Compound & Space group & Case & Method & Calculated E$_{gap}$ [eV] & measured \\
\hline
ScBSe$_3$ & R$\bar{3}$c, rhombohedral & - & LAK & 1.4 & - \\
ordered In$_{0.2}$Ga$_{0.8}$P & R3m, rhombohedral & on the lattice of InGa4As5 & HISS & 1.7 & - \\
Ba2SeS2 & C2/m & - & DD-RSH-CAM & 2.8 & - \\
Ga$_2$InAlN$_2$As$_2$ & Pm, monoclinic & +1.5% biaxial strain in the (001) plane & GGA-PBEsol & 0.0 & - \\
ZnAgNi$_2$ & P4/mmm, tetragonal & - & HSE03 & 0.0 & - \\
ZnCd$_2$CaSe$_4$ & R3m, rhombohedral & at 1 GPa & GW (G0W0 from r²SCAN) & 2.0 & - \\
Nb$_2$V$_2$CN$_3$ & Pmm2, orthorhombic & - & HSE & 0.0 & - \\
10H-ZnS & P63mc & -2.4% biaxial strain in the (0001) plane & AM05 & 2.2 & unstrained ZnS (β (cubic)): band gap = 3.6 eV (direct) \\